* one W atom on free-standing monolayer h-BN with a six-atom hole (one ring) whose 6 rim atoms each carry one H: RPBE on r²SCAN+rVV10 geometries (remark: not checked against measurements; the top is a crossing of two electronic states; a trap on the path costs more to leave; assumes that the spin changes freely) barrier to pass through the sheet from where it lands 0.22 eV
* single In atom on freestanding pristine monolayer HfS2 in the 1T phase: rev-vdW-DF2 on r²SCAN+rVV10 geometries (remark: not checked against measurements; may not be converged) barrier to pass through the sheet from where it lands 5.45 eV
* single Ni atom on suspended single-layer 1H-MoTe2 with one V_Te in the top face: r²SCAN+rVV10 (remark: not checked against measurements) barrier to pass through the sheet from where it lands (from above) 0.76 eV, barrier to pass through the sheet from where it lands (from below) 0.19 eV
* Ag adatom on a free-standing 1T-HfS2 monolayer with a nearest-neighbour S divacancy across the layer, one vacancy in the top and one in the bottom face: HSE06+rVV10 on r²SCAN+rVV10 geometries (remark: not checked against measurements) barrier to pass through the sheet from where it lands 1.63 eV
* Rh (single atom) / pristine free-standing graphene: HSE06+rVV10 on r²SCAN+rVV10 geometries (remark: not checked against measurements; assumes that the spin changes freely) barrier to pass through the sheet from where it lands 9.33 eV
* isolated Cr atom on substrate-free 1H-MoSe2 single layer with a through-thickness Se divacancy, one Se atom missing from each face at the same lateral site: rev-vdW-DF2 on r²SCAN+rVV10 geometries (remark: not checked against measurements; assumes that the spin changes freely) barrier to pass through the sheet from where it lands 1.50 eV
* one Ag atom on free-standing monolayer 1H-MoS2 with Re in place of one Mo: RPBE on r²SCAN+rVV10 geometries (remark: not checked against measurements) barrier to pass through the sheet from where it lands 6.01 eV
* one Hf atom on free-standing pristine monolayer 1H-WS2: rev-vdW-DF2 on r²SCAN+rVV10 geometries (remark: not checked against measurements; a trap on the path costs more to leave; assumes that the spin changes freely) barrier to pass through the sheet from where it lands 3.25 eV